DFT results

formula, system, theory, remark, "core-level Cl 2p3/2 binding energy (from the vacuum level of the adsorbate-free surface, calibrated to one measured line) [eV]"
"dehydrated a-SiO2 surface carrying free OH groups (1.4 per nm²) alongside strained, exposed Si atoms", "Cl atom (bonded to Si of the surface) of reacted HfCl4 (split into Cl3Hf (on O) and Cl (on Si)), adsorbed at a surface density of 0.69 × 10¹⁴ per cm²", HSE06 ΔSCF on r2SCAN+rVV10 geometries, "its lab check passed, but had no case like this; one small patch, and a learned potential made the glass; the surface is metastable, as it has a lower form; other products may be lower", 206.02